DFT results

BiBr3 in C2/m; r²SCAN shifted to the HSE06 gap + spin-orbit coupling; static refractive index n(0) 2.37; ion-clamped dielectric constant 5.60; RI at 589 nm 2.63; Δn (long-wavelength limit) 0.065; birefringence at 589 nm 0.109; optical absorption edge at 1 μm⁻¹ (direct transitions only) 2.54 eV
C$_{12}$H$_{9}$I$_{2}$N$_{3}$Pb in Cc; r²SCAN+rVV10 shifted to the HSE06 gap; static refractive index n(0) 2.11; ion-clamped dielectric constant 4.45; RI at 589 nm 2.29; Δn (long-wavelength limit) 0.374; birefringence at 589 nm 0.517; optical absorption edge at 1 μm⁻¹ (direct transitions only) 2.53 eV
Rb2KLuBr6 in Fm-3m; r²SCAN+rVV10 shifted to the HSE06 gap; static refractive index n(0) 1.69; ion-clamped dielectric constant 2.87; RI at 589 nm 1.73; ν$_{d}$ 32; optical absorption edge at 1 μm⁻¹ (direct transitions only) 5.47 eV; calculated absorption onset energy minus bandgap 0.25 eV
calcium orthostannate (Ca$_{2}$SnO$_{4}$) in P4$_{2}$/ncm; r²SCAN shifted to the HSE06 gap; static refractive index n(0) 1.85; ion-clamped dielectric constant 3.42; RI at 589 nm 1.88; Δn (long-wavelength limit) 0.010; birefringence at 589 nm 0.010; ν$_{d}$ 40
monoclinic ilvaite CaFe$_{3}$Si$_{2}$O$_{8}$(OH); r²SCAN+U shifted to the HSE06 gap; static refractive index n(0) 1.94; ion-clamped dielectric constant 3.78; RI at 589 nm 1.72; Δn (long-wavelength limit) 0.206; birefringence at 589 nm 0.676; optical absorption edge at 1 μm⁻¹ (direct transitions only) 1.67 eV [measured: refractive index 1.867 (ilvaite, at 589 nm, monoclinic)]
Rb$_{3}$Ca$_{2}$SnCl$_{9}$ in P$\bar{3}$m1; r²SCAN+rVV10 shifted to the HSE06 gap; static refractive index n(0) 1.71; ion-clamped dielectric constant 2.93; RI at 589 nm 1.75; Δn (long-wavelength limit) 0.001; birefringence at 589 nm 0.001; ν$_{d}$ 27
Ba4Au2AsP in P2/m; r²SCAN+rVV10 shifted to the HSE06 gap; static refractive index n(0) 3.14; ion-clamped dielectric constant 9.83; RI at 589 nm 4.21; Δn (long-wavelength limit) 0.187; birefringence at 589 nm 0.046; optical absorption edge at 1 μm⁻¹ (direct transitions only) 1.13 eV
Bi$_{2}$GeO$_{5}$ in Cmc2$_{1}$; r²SCAN shifted to the HSE06 gap; static refractive index n(0) 2.16; ion-clamped dielectric constant 4.65; RI at 589 nm 2.22; Δn (long-wavelength limit) 0.046; birefringence at 589 nm 0.051; ν$_{d}$ 25
Ba$_{5}$(BO$_{3}$)$_{3}$(CN) in C222$_{1}$; r²SCAN shifted to the HSE06 gap; static refractive index n(0) 1.73; ion-clamped dielectric constant 3.00; RI at 589 nm 1.75; Δn (long-wavelength limit) 0.031; birefringence at 589 nm 0.033; ν$_{d}$ 53
YCsP4O12 in P21/c; r²SCAN shifted to the HSE06 gap; static refractive index n(0) 1.63; ion-clamped dielectric constant 2.65; RI at 589 nm 1.64; Δn (long-wavelength limit) 0.007; birefringence at 589 nm 0.008; ν$_{d}$ 78
Cs$_{3}$As$_{2}$Cl$_{9}$ in P$\bar{3}$m1; r²SCAN+rVV10 shifted to the HSE06 gap; static refractive index n(0) 2.03; ion-clamped dielectric constant 4.11; RI at 589 nm 2.14; Δn (long-wavelength limit) 0.000; birefringence at 589 nm 0.002; ν$_{d}$ 11
Rb2OsO2Cl4 in I4/mmm; r²SCAN+rVV10 shifted to the HSE06 gap; static refractive index n(0) 1.87; ion-clamped dielectric constant 3.51; RI at 589 nm 1.93; Δn (long-wavelength limit) 0.213; birefringence at 589 nm 0.256; ν$_{d}$ 21
BaSrHgSn in F$\bar{4}$3m; r²SCAN shifted to the HSE06 gap; static refractive index n(0) 6.09; ion-clamped dielectric constant 37.1; RI at 589 nm 2.61; optical absorption edge at 1 μm⁻¹ (direct transitions only) 0.70 eV; calculated absorption onset energy minus bandgap 0.31 eV; optical absorption edge at 10 μm⁻¹ (direct transitions only) 0.78 eV
tavorite-type lithium iron fluorosulfate; r²SCAN+U shifted to the HSE06 gap; static refractive index n(0) 1.61; ion-clamped dielectric constant 2.61; RI at 589 nm 1.63; Δn (long-wavelength limit) 0.017; birefringence at 589 nm 0.017; ν$_{d}$ 66
KCu(HSeO$_{3}$)$_{2}$Br in P2/c; r²SCAN shifted to the HSE06 gap; static refractive index n(0) 1.76; ion-clamped dielectric constant 3.11; RI at 589 nm 1.80; Δn (long-wavelength limit) 0.114; birefringence at 589 nm 0.130; ν$_{d}$ 33
K$_{4}$BaU$_{3}$O$_{12}$ in Im$\bar{3}$m; r²SCAN shifted to the HSE06 gap; static refractive index n(0) 1.93; ion-clamped dielectric constant 3.72; RI at 589 nm 1.98; ν$_{d}$ 24; optical absorption edge at 1 μm⁻¹ (direct transitions only) 4.17 eV; calculated absorption onset energy minus bandgap 0.26 eV